Relaxed structures from a DFT study of the etch step (*Si)3Si(OH) + HF(g) + H2O(g) → (*Si)2SiF(OH) + *SiH + H2O(g) (HF breaking the Si-Si back bond, with H2O as the proton's relay) on Si(111), with one OH on each top Si atom

They can include metastable forms, forms that only their symmetry keeps from distorting, and reference structures, such as a clean host or a free molecule. Many lattices were held, and may come from another functional. Learned potentials proposed many of the starting structures, and made any amorphous part.

A slab (1 F, 21 H, 10 O and 54 Si atoms), relaxed in r2SCAN+rVV10 with the first 27 atoms held:
86
Lattice="11.531 0 0 -5.7655 9.9861 0 0 0 25" pbc="T T F"
H 1.922 1.11 6
H 5.765 1.11 6
H 9.609 1.11 6
H 0 4.439 6
H 3.843 4.439 6
H 7.687 4.439 6
H -1.922 7.767 6
H 1.922 7.767 6
H 5.765 7.767 6
Si 1.922 1.11 7.495
Si 5.765 1.11 7.495
Si 9.609 1.11 7.495
Si 0 4.438 7.495
Si 3.844 4.438 7.495
Si 7.687 4.438 7.495
Si -1.922 7.767 7.495
Si 1.922 7.767 7.495
Si 5.766 7.767 7.495
Si 0 0 8.28
Si 3.844 0 8.28
Si 7.687 0 8.28
Si -1.922 3.329 8.28
Si 1.922 3.329 8.28
Si 5.766 3.329 8.28
Si -3.844 6.657 8.28
Si 0 6.657 8.28
Si 3.844 6.657 8.28
Si 3.848 0.02 10.637
Si 7.688 0.006 10.635
Si 11.524 0.003 10.623
Si 1.925 3.328 10.647
Si 5.761 3.311 10.629
Si 9.615 3.315 10.625
Si 3.821 6.645 10.636
Si -3.845 6.667 10.593
Si 0.025 6.666 10.625
Si 5.773 5.543 11.34
Si -1.916 5.558 11.312
Si 0.007 2.213 11.435
Si 7.691 2.224 11.436
Si -3.844 8.879 11.37
Si 0 8.883 11.421
Si 3.843 8.868 11.408
Si 3.842 2.231 11.483
Si 1.91 5.532 11.492
Si -1.929 5.558 13.619
Si 5.774 5.515 13.659
Si -3.847 8.847 13.7
Si 0.018 2.183 13.797
Si 7.701 2.205 13.804
Si 3.847 8.84 13.76
Si -0.005 8.866 13.779
Si 3.836 2.224 13.873
Si 1.893 5.503 13.893
Si -0.118 4.409 14.54
Si 7.718 4.461 14.467
Si -1.943 7.732 14.492
Si 5.784 7.702 14.475
Si 1.925 1.023 14.579
Si 5.774 1.088 14.58
Si 9.627 1.061 14.552
Si 3.905 4.473 14.605
Si 1.918 7.755 14.56
O 7.888 4.545 16.142
O 5.807 7.452 16.139
O 1.9 0.674 16.204
O 5.81 0.918 16.242
O 9.641 0.905 16.216
O -0.522 4.44 16.184
O 4.22 4.676 16.231
O -2.038 7.565 16.152
O 1.957 7.737 16.243
H -1.464 4.634 16.328
H 4.699 5.495 16.429
H 7.692 5.419 16.509
H -2.195 8.39 16.629
H 9.861 1.703 16.711
H 5.822 8.253 16.677
H 1.906 8.603 16.667
H 1.936 1.48 16.751
H 5.701 1.729 16.751
F 2.068 3.193 16.812
H 1.965 4.118 17.218
H 0.599 5.26 17.329
H 1.855 6.159 17.274
O 1.499 5.357 17.702

A slab (1 F, 21 H, 10 O and 54 Si atoms), relaxed in r2SCAN+rVV10 with the first 27 atoms held:
86
Lattice="11.531 0 0 -5.7655 9.9861 0 0 0 25" pbc="T T F"
H 1.922 1.11 6
H 5.765 1.11 6
H 9.609 1.11 6
H 0 4.439 6
H 3.843 4.439 6
H 7.687 4.439 6
H -1.922 7.767 6
H 1.922 7.767 6
H 5.765 7.767 6
Si 1.922 1.11 7.495
Si 5.765 1.11 7.495
Si 9.609 1.11 7.495
Si 0 4.438 7.495
Si 3.844 4.438 7.495
Si 7.687 4.438 7.495
Si -1.922 7.767 7.495
Si 1.922 7.767 7.495
Si 5.766 7.767 7.495
Si 0 0 8.28
Si 3.844 0 8.28
Si 7.687 0 8.28
Si -1.922 3.329 8.28
Si 1.922 3.329 8.28
Si 5.766 3.329 8.28
Si -3.844 6.657 8.28
Si 0 6.657 8.28
Si 3.844 6.657 8.28
Si 0.002 0.013 10.629
Si 3.831 0.022 10.627
Si 7.691 0.004 10.622
Si -1.909 3.322 10.626
Si 1.941 3.331 10.646
Si 5.769 3.325 10.622
Si 0.008 6.649 10.622
Si 7.669 6.649 10.623
Si 3.849 6.654 10.627
Si 0.015 2.229 11.441
Si 7.695 2.222 11.405
Si -1.927 5.548 11.375
Si 5.754 5.528 11.426
Si 1.934 5.554 11.437
Si -3.847 8.869 11.394
Si -0.013 8.879 11.353
Si 3.849 8.878 11.397
Si 3.866 2.233 11.468
Si -1.978 5.515 13.713
Si -3.872 8.831 13.738
Si -0.05 8.856 13.681
Si 3.856 8.865 13.748
Si 0.044 2.215 13.809
Si 3.88 2.221 13.844
Si 7.709 2.196 13.757
Si 5.621 5.426 13.769
Si 1.917 5.559 13.802
Si 1.965 1.037 14.543
Si 5.805 1.046 14.515
Si 9.641 1.091 14.535
Si 7.622 4.423 14.499
Si -0.04 4.471 14.513
Si -1.948 7.719 14.493
Si 5.754 7.659 14.46
Si 1.881 7.816 14.464
Si 3.648 4.373 14.884
F 2.537 3.537 15.966
O 5.734 7.485 16.149
O 1.974 0.834 16.205
O 5.946 0.774 16.176
O 9.613 0.953 16.206
O 7.697 4.352 16.181
O -0.11 4.596 16.224
O -1.923 7.593 16.167
O 1.786 7.946 16.169
H 4.702 5.93 16.328
O 4.105 5.159 16.38
H -0.9 5.071 16.515
H 1.429 8.797 16.467
H 2.148 1.681 16.641
H 7.467 5.182 16.616
H -2.079 8.425 16.632
H 6.209 1.544 16.694
H 9.752 1.778 16.685
H 5.665 8.306 16.652
H 1.229 5.187 17.031
H 2.9 5.442 17.064
H 1.814 6.688 17.056
O 1.945 5.757 17.451

A slab (1 F, 21 H, 10 O and 54 Si atoms), relaxed in r2SCAN+rVV10 with the first 27 atoms held:
86
Lattice="11.531 0 0 -5.7655 9.9861 0 0 0 25" pbc="T T F"
H 1.922 1.11 6
H 5.765 1.11 6
H 9.609 1.11 6
H 0 4.439 6
H 3.843 4.439 6
H 7.687 4.439 6
H -1.922 7.767 6
H 1.922 7.767 6
H 5.765 7.767 6
Si 1.922 1.11 7.495
Si 5.765 1.11 7.495
Si 9.609 1.11 7.495
Si 0 4.438 7.495
Si 3.844 4.438 7.495
Si 7.687 4.438 7.495
Si -1.922 7.767 7.495
Si 1.922 7.767 7.495
Si 5.766 7.767 7.495
Si 0 0 8.28
Si 3.844 0 8.28
Si 7.687 0 8.28
Si -1.922 3.329 8.28
Si 1.922 3.329 8.28
Si 5.766 3.329 8.28
Si -3.844 6.657 8.28
Si 0 6.657 8.28
Si 3.844 6.657 8.28
Si 3.852 0.022 10.624
Si 7.683 0.007 10.623
Si 11.526 0.003 10.613
Si -1.917 3.327 10.628
Si 1.941 3.335 10.641
Si 5.768 3.342 10.629
Si 0.014 6.634 10.642
Si 7.683 6.644 10.62
Si 3.836 6.657 10.625
Si -3.839 8.874 11.34
Si 0.014 2.218 11.393
Si 7.687 2.224 11.411
Si -1.926 5.544 11.422
Si 5.75 5.559 11.419
Si -0.003 8.865 11.379
Si 3.839 8.88 11.393
Si 3.864 2.235 11.458
Si 1.945 5.541 11.482
Si 0.033 2.207 13.733
Si -3.853 8.829 13.661
Si -0.032 8.835 13.719
Si 3.833 8.881 13.742
Si 3.871 2.177 13.831
Si 7.695 2.215 13.766
Si -1.963 5.517 13.782
Si 5.588 5.466 13.758
Si 1.939 5.508 13.871
Si 5.767 7.725 14.426
Si 1.932 1.021 14.491
Si 5.807 1.036 14.528
Si 9.641 1.114 14.519
Si -0.045 4.415 14.549
Si 7.585 4.461 14.476
Si -1.961 7.74 14.516
Si 1.898 7.767 14.49
Si 3.698 4.264 14.928
F 2.479 3.633 16.039
O 5.863 7.862 16.144
O 1.903 0.782 16.158
O 5.9 0.804 16.194
O 9.679 1.035 16.192
O -0.199 4.327 16.214
O 7.441 4.448 16.171
O -2.034 7.735 16.184
O 1.875 7.843 16.203
H 5.531 4.685 16.328
O 4.558 4.621 16.403
H 6.254 8.701 16.434
H 2.086 1.605 16.634
H 9.947 1.86 16.616
H 0.663 4.14 16.616
H 8.036 5.049 16.635
H -2.15 8.607 16.581
H 1.486 8.659 16.551
H 6.122 1.587 16.711
H 4.091 5.863 17.046
H 3.059 7.22 16.976
H 4.697 7.363 16.967
O 3.915 6.841 17.387

A slab (1 F, 21 H, 10 O and 54 Si atoms), relaxed in r2SCAN+rVV10 with the first 27 atoms held:
86
Lattice="11.531 0 0 -5.7655 9.9861 0 0 0 25" pbc="T T F"
H 1.922 1.11 6
H 5.765 1.11 6
H 9.609 1.11 6
H 0 4.439 6
H 3.843 4.439 6
H 7.687 4.439 6
H -1.922 7.767 6
H 1.922 7.767 6
H 5.765 7.767 6
Si 1.922 1.11 7.495
Si 5.765 1.11 7.495
Si 9.609 1.11 7.495
Si 0 4.438 7.495
Si 3.844 4.438 7.495
Si 7.687 4.438 7.495
Si -1.922 7.767 7.495
Si 1.922 7.767 7.495
Si 5.766 7.767 7.495
Si 0 0 8.28
Si 3.844 0 8.28
Si 7.687 0 8.28
Si -1.922 3.329 8.28
Si 1.922 3.329 8.28
Si 5.766 3.329 8.28
Si -3.844 6.657 8.28
Si 0 6.657 8.28
Si 3.844 6.657 8.28
Si 3.843 0.037 10.636
Si 7.69 0.006 10.624
Si 1.936 3.322 10.627
Si 5.772 3.325 10.638
Si 9.615 3.317 10.628
Si 3.85 6.647 10.63
Si 7.652 6.638 10.646
Si -0.032 6.674 10.599
Si -5.759 9.985 10.618
Si 1.888 5.562 11.331
Si 0.014 2.214 11.405
Si 7.696 2.217 11.437
Si -1.931 5.541 11.389
Si -3.833 8.873 11.382
Si -0.005 8.885 11.386
Si 3.848 8.873 11.383
Si 3.861 2.254 11.486
Si 5.733 5.513 11.501
Si -1.869 5.524 13.732
Si 1.798 5.607 13.651
Si 3.883 8.847 13.724
Si -3.795 8.866 13.718
Si 0.002 8.851 13.727
Si 0.066 2.174 13.753
Si 7.721 2.176 13.8
Si 3.925 2.269 13.859
Si 5.764 5.464 13.893
H 3.119 4.981 14.02
Si 5.787 1.033 14.546
Si 2.014 1.078 14.528
Si 9.671 1.063 14.527
Si 0.012 4.385 14.53
Si 7.773 4.419 14.516
Si -1.903 7.727 14.523
Si 5.83 7.741 14.468
Si 1.928 7.775 14.466
Si 4.247 4.183 15.38
F 2.797 3.8 16.132
O 1.966 7.581 16.146
O 5.774 0.813 16.2
O 1.979 0.904 16.194
O 9.7 0.886 16.192
O -0.05 4.408 16.193
O 7.853 4.401 16.21
O -1.963 7.63 16.186
O 5.8 7.722 16.169
O 5.28 3.514 16.507
O 4.003 5.815 16.462
H 3.154 6.321 16.46
H 4.717 6.511 16.463
H 5.605 1.669 16.64
H 6.167 3.914 16.603
H 0.815 4.283 16.604
H 8.321 5.151 16.601
H -1.968 8.479 16.645
H 5.788 8.588 16.599
H 2.243 1.707 16.661
H 9.731 1.71 16.692
H 1.812 8.377 16.67

A slab (1 F, 21 H, 10 O and 54 Si atoms), relaxed in r2SCAN+rVV10 with the first 27 atoms held:
86
Lattice="11.531 0 0 -5.7655 9.9861 0 0 0 25" pbc="T T F"
H 1.922 1.11 6
H 5.765 1.11 6
H 9.609 1.11 6
H 0 4.439 6
H 3.843 4.439 6
H 7.687 4.439 6
H -1.922 7.767 6
H 1.922 7.767 6
H 5.765 7.767 6
Si 1.922 1.11 7.495
Si 5.765 1.11 7.495
Si 9.609 1.11 7.495
Si 0 4.438 7.495
Si 3.844 4.438 7.495
Si 7.687 4.438 7.495
Si -1.922 7.767 7.495
Si 1.922 7.767 7.495
Si 5.766 7.767 7.495
Si 0 0 8.28
Si 3.844 0 8.28
Si 7.687 0 8.28
Si -1.922 3.329 8.28
Si 1.922 3.329 8.28
Si 5.766 3.329 8.28
Si -3.844 6.657 8.28
Si 0 6.657 8.28
Si 3.844 6.657 8.28
Si 3.844 0.04 10.633
Si 7.705 -0.001 10.626
Si 1.925 3.337 10.63
Si 9.61 3.317 10.624
Si 7.653 6.635 10.641
Si -0.053 6.687 10.576
Si 3.853 6.654 10.64
Si -5.763 9.982 10.627
Si 5.764 3.333 10.655
Si 1.861 5.592 11.288
Si 0.009 2.216 11.404
Si 7.69 2.214 11.421
Si -1.93 5.541 11.379
Si -3.828 8.868 11.369
Si 0.002 8.888 11.366
Si 3.856 8.87 11.438
Si 3.843 2.25 11.497
Si 5.747 5.526 11.535
Si 1.889 5.557 13.591
H 3.19 4.824 13.669
Si -1.817 5.492 13.713
Si -3.77 8.811 13.698
Si 0.072 8.771 13.694
Si 0.034 2.163 13.754
Si 7.705 2.167 13.772
Si 3.905 8.837 13.805
Si 3.897 2.111 13.884
Si 5.867 5.489 13.95
Si 5.833 0.939 14.542
Si 1.922 1.003 14.549
Si 0.099 4.378 14.506
Si -1.851 7.695 14.497
Si 1.983 7.689 14.52
Si 9.634 1.08 14.555
Si 7.861 4.375 14.577
Si 5.86 7.759 14.572
Si 4.429 4.028 15.15
F 3.237 4.736 16.008
O 5.854 0.707 16.192
O 1.764 0.757 16.203
O 9.615 1.077 16.221
O 8.118 4.267 16.227
O 0.154 4.364 16.172
O 1.858 7.547 16.178
O -1.867 7.601 16.163
O 5.978 7.893 16.243
O 5.345 3.389 16.375
H 6.322 8.747 16.547
H 5.736 1.567 16.641
H 9.313 1.904 16.619
H 8.617 4.999 16.61
H 0.601 5.125 16.564
H -1.717 8.434 16.627
H 1.668 8.376 16.636
H 1.475 1.523 16.713
H 5.628 4.103 16.999
H 5.755 6.476 17.346
O 5.464 5.667 17.811
H 4.507 5.77 17.871

A slab (1 F, 21 H, 10 O and 54 Si atoms), relaxed in r2SCAN+rVV10 with the first 27 atoms held:
86
Lattice="11.531 0 0 -5.7655 9.9861 0 0 0 25" pbc="T T F"
H 1.922 1.11 6
H 5.765 1.11 6
H 9.609 1.11 6
H 0 4.439 6
H 3.843 4.439 6
H 7.687 4.439 6
H -1.922 7.767 6
H 1.922 7.767 6
H 5.765 7.767 6
Si 1.922 1.11 7.495
Si 5.765 1.11 7.495
Si 9.609 1.11 7.495
Si 0 4.438 7.495
Si 3.844 4.438 7.495
Si 7.687 4.438 7.495
Si -1.922 7.767 7.495
Si 1.922 7.767 7.495
Si 5.766 7.767 7.495
Si 0 0 8.28
Si 3.844 0 8.28
Si 7.687 0 8.28
Si -1.922 3.329 8.28
Si 1.922 3.329 8.28
Si 5.766 3.329 8.28
Si -3.844 6.657 8.28
Si 0 6.657 8.28
Si 3.844 6.657 8.28
Si 0.01 0.017 10.637
Si 7.685 0.008 10.625
Si 1.922 3.327 10.639
Si 5.776 3.32 10.632
Si 9.618 3.309 10.632
Si 0.004 6.66 10.618
Si 3.844 6.656 10.617
Si 7.67 6.662 10.614
Si -1.929 9.985 10.63
Si -1.934 5.545 11.337
Si 3.851 2.219 11.416
Si 7.698 2.216 11.45
Si 5.759 5.541 11.404
Si 1.925 5.552 11.406
Si -3.846 8.869 11.426
Si -0.002 8.878 11.4
Si 3.847 8.879 11.37
Si 0.01 2.229 11.484
Si -1.967 5.53 13.655
Si -0.001 8.853 13.747
Si 3.843 8.87 13.699
Si 3.867 2.199 13.769
Si 7.717 2.19 13.822
Si 1.923 5.549 13.759
Si 5.756 5.527 13.755
Si -3.858 8.855 13.785
Si 0.025 2.229 13.881
Si 3.834 4.415 14.535
Si 7.681 4.425 14.534
Si -0.049 4.513 14.508
Si -1.919 7.711 14.492
Si 5.728 7.742 14.523
Si 1.939 7.769 14.523
Si 1.978 1.08 14.581
Si 5.78 1.067 14.553
Si 9.644 1.05 14.596
O 9.65 0.754 16.23
O 5.777 0.88 16.21
O 2.193 1.019 16.219
O 3.815 4.35 16.221
O 7.708 4.413 16.198
O -0.186 4.771 16.174
O -1.838 7.42 16.15
O 5.632 7.63 16.19
O 1.977 7.714 16.189
H -0.638 5.603 16.397
H 4.036 5.189 16.648
H 7.764 5.276 16.624
H 5.263 8.407 16.629
H 2.032 8.574 16.625
H 5.769 1.688 16.735
H -1.739 8.203 16.706
H 1.399 1.048 16.789
H 10.242 1.275 16.805
H 0.926 4.233 17.269
H 2.332 3.563 17.359
F 0.166 1.678 17.757
H 0.773 2.552 17.836
O 1.485 3.642 17.836

A slab (1 F, 21 H, 10 O and 54 Si atoms), relaxed in r2SCAN+rVV10 with the first 27 atoms held:
86
Lattice="11.531 0 0 -5.7655 9.9861 0 0 0 25" pbc="T T F"
H 1.922 1.11 6
H 5.765 1.11 6
H 9.609 1.11 6
H 0 4.439 6
H 3.843 4.439 6
H 7.687 4.439 6
H -1.922 7.767 6
H 1.922 7.767 6
H 5.765 7.767 6
Si 1.922 1.11 7.495
Si 5.765 1.11 7.495
Si 9.609 1.11 7.495
Si 0 4.438 7.495
Si 3.844 4.438 7.495
Si 7.687 4.438 7.495
Si -1.922 7.767 7.495
Si 1.922 7.767 7.495
Si 5.766 7.767 7.495
Si 0 0 8.28
Si 3.844 0 8.28
Si 7.687 0 8.28
Si -1.922 3.329 8.28
Si 1.922 3.329 8.28
Si 5.766 3.329 8.28
Si -3.844 6.657 8.28
Si 0 6.657 8.28
Si 3.844 6.657 8.28
Si -0.002 0.003 10.63
Si 3.833 -0.001 10.622
Si 7.693 0.001 10.625
Si 1.924 3.329 10.63
Si 5.772 3.328 10.636
Si 9.61 3.323 10.621
Si 3.857 6.641 10.643
Si 0.014 6.673 10.608
Si 7.66 6.661 10.629
Si -1.92 5.564 11.316
Si 0.002 2.222 11.419
Si 3.85 2.214 11.404
Si 7.694 2.215 11.423
Si 1.916 5.55 11.414
Si -3.852 8.878 11.426
Si -0.003 8.89 11.391
Si 3.846 8.866 11.407
Si 5.771 5.528 11.492
Si -1.899 5.579 13.626
Si 3.856 2.201 13.75
Si -0.006 8.883 13.731
Si 0.005 2.21 13.777
Si 7.703 2.194 13.783
Si 1.909 5.551 13.768
Si 3.835 8.84 13.757
Si -3.86 8.864 13.786
Si 5.773 5.494 13.895
Si 1.938 1.1 14.544
Si 9.628 1.061 14.54
Si -0.039 4.448 14.493
Si 7.809 4.426 14.506
Si -1.916 7.753 14.507
Si 1.891 7.765 14.544
Si 5.77 1.089 14.562
Si 3.775 4.395 14.58
Si 5.75 7.743 14.572
O 5.776 0.912 16.211
O 9.656 0.873 16.202
O 1.962 1.008 16.211
O 3.466 4.338 16.202
O -0.274 4.445 16.163
O 8.167 4.452 16.167
O -1.882 7.568 16.164
O 1.822 7.701 16.205
H -2.418 4.604 16.342
O 5.702 7.705 16.255
H 0.128 5.187 16.633
H 1.669 8.548 16.643
H 9.677 1.681 16.726
H 2.106 1.847 16.666
H -1.857 8.388 16.672
H 5.52 8.553 16.681
H 5.727 1.723 16.752
H 4.123 3.877 16.767
H 7.167 5.244 17.237
H 5.916 6.182 17.343
F 5.389 3.287 17.607
H 5.794 4.282 17.725
O 6.361 5.429 17.783

A slab (1 F, 21 H, 10 O and 54 Si atoms), relaxed in r2SCAN+rVV10 with the first 27 atoms held:
86
Lattice="11.531 0 0 -5.7655 9.9861 0 0 0 25" pbc="T T F"
H 1.922 1.11 6
H 5.765 1.11 6
H 9.609 1.11 6
H 0 4.439 6
H 3.843 4.439 6
H 7.687 4.439 6
H -1.922 7.767 6
H 1.922 7.767 6
H 5.765 7.767 6
Si 1.922 1.11 7.495
Si 5.765 1.11 7.495
Si 9.609 1.11 7.495
Si 0 4.438 7.495
Si 3.844 4.438 7.495
Si 7.687 4.438 7.495
Si -1.922 7.767 7.495
Si 1.922 7.767 7.495
Si 5.766 7.767 7.495
Si 0 0 8.28
Si 3.844 0 8.28
Si 7.687 0 8.28
Si -1.922 3.329 8.28
Si 1.922 3.329 8.28
Si 5.766 3.329 8.28
Si -3.844 6.657 8.28
Si 0 6.657 8.28
Si 3.844 6.657 8.28
Si 3.834 0.011 10.639
Si 1.942 3.339 10.628
Si 5.766 3.307 10.623
Si 9.6 3.337 10.613
Si -3.828 6.673 10.613
Si 0.004 6.652 10.634
Si 3.822 6.666 10.636
Si 1.934 9.98 10.634
Si 5.756 9.96 10.627
Si 0.005 2.213 11.306
Si 5.773 5.548 11.301
Si 7.697 2.212 11.412
Si -1.924 5.55 11.413
Si -3.847 8.88 11.445
Si -0.003 8.882 11.388
Si 3.845 2.223 11.47
Si 1.915 5.544 11.469
Si 3.839 8.871 11.487
Si 0.007 2.2 13.609
Si 5.817 5.552 13.602
Si -0.005 8.886 13.725
Si 7.717 2.207 13.764
Si -1.919 5.561 13.765
Si -3.845 8.892 13.818
Si 3.866 2.232 13.862
Si 1.907 5.522 13.857
Si 3.829 8.852 13.885
Si 9.675 1.133 14.537
Si 1.883 1.155 14.544
Si -0.05 4.347 14.514
Si 7.685 4.44 14.5
Si 3.942 4.502 14.5
Si 5.778 7.7 14.534
Si 5.805 1.095 14.565
Si -1.908 7.783 14.551
Si 1.851 7.757 14.608
O -0.243 4.011 16.131
O 5.819 1.113 16.231
O 1.715 1.292 16.217
O 9.896 1.275 16.187
O 7.622 4.53 16.165
O 4.254 4.636 16.163
O 5.724 7.437 16.194
O -1.952 7.82 16.213
O 1.605 7.855 16.249
H 4.64 5.494 16.413
H 0.846 1.002 16.532
H 10.111 2.184 16.458
H 6.994 3.928 16.581
H 6.571 7.193 16.593
H 6.371 0.446 16.657
H -1.106 7.737 16.668
H 0.094 4.68 16.762
H 1.65 7.037 16.781
H 2.115 2.776 17.262
H 3.294 3.81 17.269
F 1.26 5.537 17.624
H 1.802 4.598 17.722
O 2.49 3.529 17.77

A slab (1 F, 21 H, 10 O and 54 Si atoms), relaxed in r2SCAN+rVV10 with the first 27 atoms held:
86
Lattice="11.531 0 0 -5.7655 9.9861 0 0 0 25" pbc="T T F"
H 1.922 1.11 6
H 5.765 1.11 6
H 9.609 1.11 6
H 0 4.439 6
H 3.843 4.439 6
H 7.687 4.439 6
H -1.922 7.767 6
H 1.922 7.767 6
H 5.765 7.767 6
Si 1.922 1.11 7.495
Si 5.765 1.11 7.495
Si 9.609 1.11 7.495
Si 0 4.438 7.495
Si 3.844 4.438 7.495
Si 7.687 4.438 7.495
Si -1.922 7.767 7.495
Si 1.922 7.767 7.495
Si 5.766 7.767 7.495
Si 0 0 8.28
Si 3.844 0 8.28
Si 7.687 0 8.28
Si -1.922 3.329 8.28
Si 1.922 3.329 8.28
Si 5.766 3.329 8.28
Si -3.844 6.657 8.28
Si 0 6.657 8.28
Si 3.844 6.657 8.28
Si 0.009 0.017 10.637
Si 3.837 0 10.629
Si 7.684 0.007 10.625
Si 1.922 3.328 10.639
Si 5.777 3.32 10.632
Si 9.617 3.309 10.632
Si 0.004 6.659 10.617
Si 3.844 6.656 10.617
Si 7.671 6.663 10.614
Si -1.933 5.544 11.337
Si 3.851 2.22 11.417
Si 7.697 2.215 11.45
Si 5.76 5.541 11.403
Si 1.925 5.551 11.408
Si -3.846 8.87 11.425
Si -0.003 8.877 11.396
Si 3.847 8.879 11.371
Si 0.01 2.229 11.483
Si -1.967 5.529 13.655
Si -0.006 8.85 13.741
Si 3.84 8.872 13.701
Si 3.865 2.197 13.77
Si 7.711 2.188 13.822
Si 1.925 5.548 13.761
Si 5.757 5.526 13.753
Si -3.861 8.855 13.784
Si 0.025 2.23 13.878
Si 3.838 4.414 14.538
Si 7.683 4.424 14.533
Si -0.047 4.513 14.508
Si -1.924 7.71 14.492
Si 5.724 7.742 14.523
Si 1.933 7.769 14.521
Si 1.974 1.079 14.581
Si 5.777 1.061 14.552
Si 9.643 1.054 14.593
O 9.653 0.765 16.229
O 5.772 0.857 16.207
O 2.192 1.015 16.219
O 3.826 4.351 16.223
O 7.715 4.416 16.197
O -0.186 4.766 16.175
O -1.844 7.426 16.151
O 5.626 7.634 16.189
O 1.962 7.717 16.187
H -0.63 5.602 16.399
H 4.064 5.188 16.645
H 7.792 5.281 16.617
H 5.244 8.408 16.624
H 1.973 8.579 16.622
H 5.742 1.66 16.74
H -1.765 8.214 16.704
H 1.401 1.057 16.792
H 10.238 1.294 16.802
H 0.934 4.239 17.269
H 2.343 3.581 17.369
F 0.179 1.689 17.767
H 0.782 2.559 17.849
O 1.496 3.659 17.845

A slab (1 F, 21 H, 10 O and 54 Si atoms), relaxed in r2SCAN+rVV10 with the first 27 atoms held:
86
Lattice="11.531 0 0 -5.7655 9.9861 0 0 0 25" pbc="T T F"
H 1.922 1.11 6
H 5.765 1.11 6
H 9.609 1.11 6
H 0 4.439 6
H 3.843 4.439 6
H 7.687 4.439 6
H -1.922 7.767 6
H 1.922 7.767 6
H 5.765 7.767 6
Si 1.922 1.11 7.495
Si 5.765 1.11 7.495
Si 9.609 1.11 7.495
Si 0 4.438 7.495
Si 3.844 4.438 7.495
Si 7.687 4.438 7.495
Si -1.922 7.767 7.495
Si 1.922 7.767 7.495
Si 5.766 7.767 7.495
Si 0 0 8.28
Si 3.844 0 8.28
Si 7.687 0 8.28
Si -1.922 3.329 8.28
Si 1.922 3.329 8.28
Si 5.766 3.329 8.28
Si -3.844 6.657 8.28
Si 0 6.657 8.28
Si 3.844 6.657 8.28
Si 0.004 0.006 10.623
Si 3.845 0.004 10.621
Si 7.693 0.005 10.616
Si 1.926 3.332 10.639
Si 5.756 3.331 10.64
Si 9.605 3.321 10.624
Si 0.015 6.649 10.621
Si 7.674 6.649 10.619
Si 3.847 6.651 10.641
Si 0.002 2.224 11.417
Si 3.839 2.212 11.444
Si 7.679 2.218 11.41
Si -1.922 5.551 11.365
Si -3.839 8.868 11.38
Si 0.007 8.873 11.369
Si 3.848 8.88 11.395
Si 1.928 5.546 11.458
Si 5.767 5.545 11.459
Si -1.932 5.559 13.695
Si -3.816 8.853 13.718
Si 0.017 8.855 13.699
Si 3.851 8.881 13.737
Si -0.006 2.217 13.773
Si 3.847 2.197 13.814
Si 7.671 2.213 13.759
Si 1.919 5.547 13.838
Si 5.792 5.558 13.837
Si 5.777 1.045 14.545
Si 1.906 1.063 14.524
Si 9.594 1.103 14.531
Si -0.053 4.447 14.527
Si -1.885 7.755 14.51
Si 1.934 7.79 14.546
Si 5.785 7.817 14.541
Si 3.863 4.431 14.566
Si 7.743 4.426 14.555
O 5.804 0.791 16.19
O 1.884 0.94 16.208
O 9.578 1.003 16.198
O -0.224 4.434 16.204
O 8.011 4.427 16.191
O -1.808 7.649 16.168
O 1.942 7.827 16.211
O 5.902 8.06 16.19
O 3.939 4.433 16.253
H 1.345 0.204 16.534
H -0.915 5.012 16.554
H -1.489 8.44 16.62
H 1.762 8.695 16.596
H 5.796 1.607 16.726
H 9.477 1.847 16.656
H 3.101 4.056 16.745
H 7.268 4.087 16.726
H 5.111 7.871 16.709
H 4.979 3.834 16.816
H 1.906 2.478 17.136
F 5.798 3.315 17.216
H 1.125 3.826 17.151
O 1.969 3.411 17.427

A slab (1 F, 19 H, 9 O and 54 Si atoms), relaxed in r2SCAN+rVV10 with the first 27 atoms held:
83
Lattice="11.531 0 0 -5.7655 9.9861 0 0 0 25" pbc="T T F"
H 1.922 1.11 6
H 5.765 1.11 6
H 9.609 1.11 6
H 0 4.439 6
H 3.843 4.439 6
H 7.687 4.439 6
H -1.922 7.767 6
H 1.922 7.767 6
H 5.765 7.767 6
Si 1.922 1.11 7.495
Si 5.765 1.11 7.495
Si 9.609 1.11 7.495
Si 0 4.438 7.495
Si 3.844 4.438 7.495
Si 7.687 4.438 7.495
Si -1.922 7.767 7.495
Si 1.922 7.767 7.495
Si 5.766 7.767 7.495
Si 0 0 8.28
Si 3.844 0 8.28
Si 7.687 0 8.28
Si -1.922 3.329 8.28
Si 1.922 3.329 8.28
Si 5.766 3.329 8.28
Si -3.844 6.657 8.28
Si 0 6.657 8.28
Si 3.844 6.657 8.28
Si 3.837 0.039 10.637
Si 7.704 -0.001 10.629
Si 1.931 3.337 10.628
Si 9.613 3.315 10.624
Si 7.657 6.641 10.646
Si -0.052 6.686 10.577
Si 3.843 6.657 10.633
Si -5.76 9.976 10.626
Si 5.77 3.327 10.65
Si 1.859 5.589 11.293
Si 0.014 2.213 11.391
Si 7.696 2.212 11.432
Si -1.927 5.537 11.384
Si -3.83 8.87 11.4
Si -0.003 8.888 11.364
Si 3.855 8.87 11.436
Si 3.851 2.253 11.497
Si 5.738 5.526 11.5
Si 1.903 5.558 13.599
Si 0.051 2.153 13.733
H 3.212 4.849 13.673
Si -1.781 5.498 13.721
Si -3.783 8.817 13.74
Si 0.068 8.776 13.688
Si 7.727 2.163 13.792
Si 3.901 8.822 13.799
Si 3.918 2.132 13.883
Si 5.866 5.499 13.892
Si 5.835 0.942 14.542
Si 9.664 1.062 14.548
Si 0.126 4.356 14.507
Si 7.859 4.409 14.509
Si -1.852 7.701 14.507
Si 1.968 7.695 14.521
Si 1.947 1.029 14.559
Si 5.844 7.74 14.597
Si 4.493 4.036 15.163
F 3.282 4.68 16.019
O 5.836 0.682 16.19
O 1.816 0.877 16.219
O 9.686 1.003 16.215
O 0.188 4.287 16.17
O 7.943 4.384 16.205
O -1.864 7.573 16.169
O 1.813 7.554 16.171
O 5.903 7.748 16.256
O 5.438 3.42 16.384
H 6.296 3.859 16.564
H 0.618 5.04 16.595
H 8.296 5.196 16.596
H 1.627 8.38 16.635
H 5.706 1.526 16.658
H 1.562 1.681 16.688
H 9.58 1.851 16.662
H -1.759 8.402 16.653
H 6.02 8.617 16.661
